Calculated properties

crystal & symmetry & system & theory & remark & result \\
\hline
tetragonal Cu$_{3}$WTi$_{4}$ & No. 123 & (100) in-plane biaxial strain of -4.5%, no out-of-plane cell relaxation & EAM (force field) & - & strain energy 59.65 meV/atom; direction-averaged in-plane stress σ$_{ip}$ (positive for tension) -15.27 GPa \\
cubic Ni$_{2}$GeS$_{4}$ & No. 227 & under biaxial strain of +3% in the (001) plane & vdW-DF3-opt1 & doubtful & strain energy 5.397 meV/atom \\
Pb5CdSeTe5 & P3m1 & -0.8% biaxial strain in the (0001) plane & PET-OMAD-S (machine-learned potential) & - & strain energy 0.591 meV/atom; direction-averaged in-plane stress σ$_{ip}$ (positive for tension) -0.373 GPa \\
Zr8V & I4/mmm & +3% biaxial strain in the (001) plane & r²SCAN & doubtful & strain energy 17.88 meV/atom \\
tetragonal WO$_{3}$ & No. 129 & shear strain of +1.5% between the [001] and [100] directions & r²SCAN & - & strain energy 0.645 meV/atom; σ$_{shear}$ 0.933 GPa \\
tetragonal InRh$_{2}$Mn & No. 123 & under biaxial strain of +2% in the (001) plane & SevenNet-0 (machine-learned potential) & - & strain energy 4.559 meV/atom; direction-averaged in-plane stress σ$_{ip}$ (positive for tension) 2.700 GPa \\
tetragonal Ru$_{8}$Si & No. 139 & uniaxial strain ∥ [110]: +1.2% & PET-OMat-S (machine-learned potential) & - & strain energy 1.548 meV/atom; stress along the uniaxial loading direction (positive for tension) 3.052 GPa \\
cubic LuF$_{3}$ & No. 221 & uniaxial strain ∥ [001]: +1.2% & r²SCAN+D4 & - & strain energy 1.456 meV/atom; stress along the uniaxial loading direction (positive for tension) 2.680 GPa \\
rhombohedral ordered Mg$_{0.5}$Zn$_{0.5}$HfPt$_{2}$ & No. 166 & uniaxial strain ∥ [0001]: -1.2% & MACE-MPA-0 (machine-learned potential) & - & strain energy 1.312 meV/atom; stress along the uniaxial loading direction (positive for tension) -2.142 GPa \\
monoclinic ordered InGaS$_{0.5}$Te$_{2.5}$ & No. 8 & under biaxial strain of +3% in the (100) plane & PET-OMAD-S (machine-learned potential) & - & strain energy 9.674 meV/atom; direction-averaged in-plane stress σ$_{ip}$ (positive for tension) 1.550 GPa \\
Y2ZrIr3 & P4/mmm & +1% biaxial strain in the (001) plane & PET-MAD-S 1.6 (machine-learned potential) & - & strain energy 1.703 meV/atom; direction-averaged in-plane stress σ$_{ip}$ (positive for tension) 1.352 GPa \\
Nb2CoIrNi8 & P-4m2 & +0.8% uniaxial strain along [100] & PET-OMat-S (machine-learned potential) & - & strain energy 0.697 meV/atom; stress along the uniaxial loading direction (positive for tension) 2.256 GPa \\
Fe3PdNi12 & P4/mmm & +1.5% shear strain between [001] and [110] & EAM (force field) & - & strain energy 0.872 meV/atom; σ$_{shear}$ 1.644 GPa \\
Ti2NbCo6Ni3 & R3m & +1% biaxial strain in the (11-20) plane & PET-OMat-S (machine-learned potential) & - & strain energy 2.557 meV/atom; direction-averaged in-plane stress σ$_{ip}$ (positive for tension) 3.422 GPa \\
PbTi3O7 & P21/m & +1.5% uniaxial strain along [010] & GGA-PBEsol & - & strain energy 1.778 meV/atom; stress along the uniaxial loading direction (positive for tension) 3.252 GPa \\
tetragonal PdPt$_{5}$Ta$_{4}$ & No. 123 & uniaxial strain ∥ [100]: +4.5% & GGA-PBEsol & doubtful & strain energy 25.59 meV/atom \\
alpha-cristobalite GeO$_{2}$ & - & under biaxial strain of +2.4% in the (100) plane & MACE-MPA-0+D3(BJ) (machine-learned potential) & - & strain energy 2.806 meV/atom; direction-averaged in-plane stress σ$_{ip}$ (positive for tension) 1.182 GPa \\
trigonal ZrCr$_{4}$Se$_{8}$ & No. 164 & under biaxial strain of +2.25% in the (0001) plane & SevenNet-0 (machine-learned potential) & - & strain energy 6.939 meV/atom; direction-averaged in-plane stress σ$_{ip}$ (positive for tension) 2.277 GPa \\
HfCr2TiN2 & Pm & +2.25% shear strain between [100] and [010] & MACE-MPA-0 (machine-learned potential) & - & strain energy 1.863 meV/atom; σ$_{shear}$ 2.276 GPa \\
hexagonal SnCuLa$_{3}$Se$_{7}$ & No. 173 & under biaxial strain of +2% in the (0001) plane & PET-OMAD-S (machine-learned potential) & - & strain energy 4.718 meV/atom; direction-averaged in-plane stress σ$_{ip}$ (positive for tension) 1.423 GPa \\
tetragonal ordered SrRhGe$_{0.5}$Si$_{0.5}$ & No. 99 & under biaxial strain of -2% in the (001) plane & r²SCAN & doubtful & strain energy 8.917 meV/atom \\
tetragonal WCo$_{2}$Si$_{3}$ & No. 115 & under biaxial strain of +0.8% in the (001) plane & r²SCAN & - & strain energy 2.019 meV/atom; direction-averaged in-plane stress σ$_{ip}$ (positive for tension) 3.074 GPa \\
monoclinic TiZrHfSe$_{6}$ & No. 8 & uniaxial strain ∥ [100]: +1% & r²SCAN+D3(BJ) & - & strain energy 0.801 meV/atom; stress along the uniaxial loading direction (positive for tension) 1.148 GPa \\
trigonal ordered Hf$_{1.5}$Ti$_{0.5}$CS & No. 164 & under biaxial strain of -1.2% in the (0001) plane & r²SCAN & doubtful & strain energy 5.080 meV/atom \\
monoclinic Sn$_{2}$Sb$_{2}$Te$_{3}$S$_{2}$ & No. 8 & under biaxial strain of -1.5% in the (100) plane & LDA & doubtful & strain energy 4.887 meV/atom \\
rhombohedral SnU & No. 166 & uniaxial strain ∥ [0001]: +1.6% & MACE-MPA-0 (machine-learned potential) & - & strain energy 4.055 meV/atom; stress along the uniaxial loading direction (positive for tension) 3.317 GPa \\
2H-MoTe$_{2}$ & No. 194 & shear strain of +1.5% between the [11-20] and [0001] directions & rVV10 & - & strain energy 0.301 meV/atom; σ$_{shear}$ 0.233 GPa \\
rhombohedral Be$_{3}$Ba$_{3}$As$_{2}$PH$_{3}$ & No. 146 & under biaxial strain of +2.4% in the (10-10) plane & PET-OMAD-S (machine-learned potential) & - & strain energy 7.161 meV/atom; direction-averaged in-plane stress σ$_{ip}$ (positive for tension) 2.611 GPa \\
orthorhombic SnCa$_{2}$Ba & No. 63 & (001) in-plane biaxial strain of +1.6%, no out-of-plane cell relaxation & HISS & - & strain energy 3.726 meV/atom; direction-averaged in-plane stress σ$_{ip}$ (positive for tension) 0.873 GPa \\
monoclinic Cu$_{3}$TlSe$_{2}$ & No. 12 & (001) in-plane biaxial strain of +3%, no out-of-plane cell relaxation & PET-MAD-S 1.6 (machine-learned potential) & - & strain energy 9.478 meV/atom; direction-averaged in-plane stress σ$_{ip}$ (positive for tension) 2.297 GPa \\
monoclinic ordered Si$_{2.5}$Sn$_{1.5}$C & No. 8 & uniaxial strain ∥ [010]: -1% & r²SCAN & doubtful & strain energy 0.873 meV/atom \\
AuZn5 & P21/m & -2.25% biaxial strain in the (010) plane, other dimensions held & PET-OMat-S (machine-learned potential) & - & strain energy 7.826 meV/atom; direction-averaged in-plane stress σ$_{ip}$ (positive for tension) -3.781 GPa \\